DFT results

We ran r2SCAN+rVV10 on SiF4 on a Si(100)-(2×1) slab whose dimer atoms each carry one F (non-dissociative adsorption, θ = 0.85 nm⁻²) and found that its closest nonbonded contact between adsorbate Si and surface F is 2.95 Å and its largest change in Si-F bond length on adsorption is 0.019 Å.